Simulation summary

According to DD-PBE0 on HSE06 geometries, the vacancy-Sr pair (V_{O}–Sr_{Hf}) in monoclinic HfO2 [P21/c] (charge -1, spin 1/2, on the O site with 3 Hf at a mean 2.08 Å, about C1 symmetry, nucleus: O with 3 Hf at 2.06 to 2.13 Å, 2.13 Å from the atom with the most spin) has an isotropic ¹⁷O hyperfine constant A_iso of -8.76 MHz, an anisotropic part b of the ¹⁷O hyperfine interaction (A∥ = a_iso + 2b) of -2.46 MHz, a ¹⁷O quadrupole coupling constant of 0.81 MHz and a net unpaired spin inside the atomic Voronoi polyhedron of 0.038 electrons.

According to LAK on r²SCAN geometries, an O atom (bonded to 1 In and 2 Ga; 2.99 Å from the defect) at interstitial H (charge +1; as a hydroxyl; nearest metals Ga at 2.4 Å, Ga at 2.4 Å, Ga at 2.8 Å, Zn at 3.0 Å and Ga at 3.1 Å) in amorphous phase of In-Ga-Zn-O with 1:4:1 cation stoichiometry (remark: such values missed their lab check; a learned potential made the glass) has a ¹⁷O C_Q of 5.40 MHz.

At the r²SCAN+rVV10 level, HfO2 (polar orthorhombic Pca2₁) doped with Sc on 12.5% of the cation sublattice and charge-balanced by vacancies on 3.12% of O sites ((111) film with εxx = εyy = +2% in the film plane, one Hf28Sc4O62 SQS supercell, all polar units switched together via the tetragonal phase) (remark: this method missed its lab check; the tetragonal structure is distorted; real films switch at far lower fields) shows an intrinsic coercive field for forward switching, from the steepest slope of the energy path of 14.4 MV/cm and an intrinsic coercive field from max. dE/dP along the path, backward switching of 20.4 MV/cm.

According to ωB97M-V/SMD//B3LYP-D4, the aqueous oxidation of the Si-H bond of SiH(NH2)2-H (a cluster model of hydrogen-rich nitride or polysilazane) by peracetic acid (3 further explicit waters, etchant at 1 mol/L, multistep oxidation) (remark: this method missed its lab check) has a ΔGRC relative to isolated reactants (T = 25 °C) of 29.3 kJ mol⁻¹, a Gibbs free energy of the intermediate (adduct) relative to the separated reactants at 25 °C of -21.8 kJ mol⁻¹, a G(TS2) − G(separated reactants) at 25 °C (TS2: H–O formation, Si–H and O–O cleavage) of 37.4 kJ mol⁻¹ and a ΔGPC relative to isolated reactants (T = 25 °C) of -505.0 kJ mol⁻¹.

At the PW6B95-D3(BJ)//ωB97X-D3(BJ) level, an intermediate of the gas-phase ligand exchange Co(acac)2 + BCl3 → Co(acac)Cl + BCl2OC(CH3)(CHC(CH3)(O)) (quartet, with both the old and the new bonds; acac: acetylacetonate) (remark: not checked against measurements) shows an enthalpy relative to the separated reactants at 298 K of -84.0 kJ mol⁻¹.

At the DD-PBE0 on r²SCAN geometries level, interstitially incorporated K in amorphous ZnSnO3 (q = +1 e, averaged over the simulation cells) (remark: not checked against measurements; a learned potential made the glass) shows a diffusion barrier for 10 Å of travel starting at the global-minimum site of 2.65 eV.

At the r²SCAN+rVV10 level, the etch step (*Ge)2(*GeH)Ge(OH) + H2O(g) + H2O(g) → (*Ge)2Ge(OH)2 + *GeH2 + H2O(g) (H2O breaking the Ge-Ge dimer bond, with a second H2O as the proton's relay) on Ge(100)-(2×1) surface with one OH and one H per dimer (all OH on the same side of the dimer row) (reacting Ge with initial Ge–O 1.80 Å and Ge–Ge 2.44, 2.45, 2.51 Å, 2.51 Å bond cleaved, 1.28 nm² supercell) (remark: its k-points omit Γ, so the gap may be too wide) shows a highest occupied level of the slab relative to the vacuum level before reaction of -5.08 eV, a lowest unoccupied level of the slab relative to the vacuum level before reaction of -3.68 eV, a slab HOMO energy vs. vacuum after reaction, with any gas-phase product removed of -5.02 eV and a lowest unoccupied energy level of the slab relative to vacuum after the reaction step and removal of any gaseous product of -3.56 eV.

At the GGA-PBEsol level, the band of the C-C stretch of CH2 bonded to C and Si (mixed with the C-C stretch of CH3 bonded to C; rock of CH3 bonded to C; the lower in wavenumber of 2 such; one mode per cell) at the reacting site after the step N-H* + Si(nPr)(OMe)3 → N-Si(nPr)(OMe)2* + MeOH on β-Si3N4(0001) with surface densities of 6.0 nm⁻² for NH2 and 6.0 nm⁻² for NH (cell area 1.5 nm²) (remark: not checked against measurements; the product may have lower forms) shows an IR intensity per cell with the field normal to the surface of 0.4 km/mol.

According to RPBE on rescaled PBEsol geometries, the solute Fe on the (111) surface of Pt [Fm-3m] (unreconstructed, with the B step (close-packed, with a triangular microfacet), on the vicinal (332) surface with terraces 12.8 Å wide, one Fe per 8.3 Å of step, with Fe attached to the step as an adatom) has a Fe magnetic moment of 3.4 μB.

At the HSE06 ΔSCF on r²SCAN geometries level, the vacancy-vacancy pair (V_{O}–V_{O}) in α-quartz GeO2 [P3121] (charge +2, atom: Ge with 4 O at 1.72 to 1.92 Å, part of the defect) (remark: such values missed their lab check; an unsure alignment) shows a Ge 2p XPS chemical shift relative to the defect-free host of 1.55 eV.

At the DD-PBE0 on HSE06 geometries level, the N-Hf pair (N_{O}–Hf_{Y}) in C-type Y2O3 (charge +1, spin 1/2, on the Y site with 6 O at a mean 2.28 Å, about C1 symmetry, nucleus: O with 1 Hf at 2.11 Å and 3 Y at 2.36 to 2.38 Å, 2.77 Å from the atom with the most spin) shows an isotropic ¹⁷O hyperfine constant A_iso of -18.1 MHz, an anisotropic part b of the ¹⁷O hyperfine interaction (A∥ = a_iso + 2b) of -8.14 MHz, a ¹⁷O quadrupole coupling constant of 1.09 MHz and a net unpaired spin inside the atomic Voronoi polyhedron of 0.046 electrons.

According to HSE06 on r²SCAN geometries, cubic BN (F-43m) containing 1.3×10²¹ cm⁻³ substitutional Se on N sites (1.56% site fraction) (non-SOC calculation, ordered array of neutral impurities, host at its undoped r2SCAN lattice constants) (remark: not checked against measurements) has a penetration of the Fermi level into the conduction band of 0.468 eV.